Calculated properties

TASK predicts that tetragonal AsMnNa (P4/nmm, no. 129) ((110) biaxial strain, ε∥ = +2.4%, ε⊥ = 0) (remark: doubtful) has a direction-averaged hole mass mh (harmonic mean) of 0.477 mₑ.
LDA gives tetragonal CoPdRu2 (P4/mmm, no. 123) (at the lattice parameters of Fe2CoPd) a density of states N(E) averaged over approximately EF ± 0.2 eV of 1.512 states/eV per atom, an average Fermi velocity of 2.961 10⁵ m/s, a spin polarization near the Fermi level of -18.67 % and a largest single-site spin moment (m_max) of 0.951 Bohr magnetons.
HSE06@PBE gives a 2D slab of In4SSe3 a theoretical band gap of 2.28 eV.
GW (G0W0@PBE) predicts that trigonal MgSe2Zn (P3m1, no. 156) has a theoretical band gap of 2.70 eV.